Computed values

hafnium aluminum nitride (HfAlN2) (#164) by DFT (PBE) => mean atomic volume 10.4 Å³/atom
Al5AsSb4 (#160) by DFT (PBE) => orientationally averaged effective hole mass (harmonic average) 0.191 m0
lead cadmium telluride (PbCdTe2) (#166), neutral Cd on the Te site (CdTe), 28-atom cell, chemical potentials of the pure elements by DFT-LDA => formation enthalpy 1.58 eV
K2PtSi2 (P-3m1), (11-20) surface, 5.7 Å film by DFT (PBEsol) => E_vac − E_VBM 2.86 eV
MgZnSiO4 (Imma), neutral O interstitial, 28-atom cell, from the pure elements by DFT (PBEsol) => formation enthalpy 1.46 eV
In2Ga2P3As (#160), Si dopant on a P site (SiP) (next to 3 Ga and 1 In), 1-in-12 replacement by r2SCAN meta-GGA => energy of substitution 1.63 eV
In4AlP4As (Cm) by DFT-LDA => mean atomic volume 24.3 Å³/atom
Ge5SiN8 (F-43m) by revPBE+D3(BJ) (remark: doubtful: it includes the strain energy of another functional's geometry) => enthalpy of formation -0.19 eV per atom
Ge2SSe, neutral Se on the Ge site (SeGe) (next to 2 S and 1 Se) in a sheet, supercell size: 32 atoms by HSEsol => calculated maximum gap around the Fermi energy 0.860 eV, calculated gap between the highest occupied and lowest unoccupied levels 0.860 eV
AlGaZnO4 (Imma) by DFT (PBEsol) => enthalpy of formation -2.27 eV per atom
CdO (F-43m), (110) surface, 7.2 Å film by DFT (PBEsol) => E_vac − E_VBM 5.82 eV
molybdenum tungsten vanadium sulfide (Mo2WVS8) (#25) by r2SCAN+D3(BJ) => mean atomic volume 17.6 Å³/atom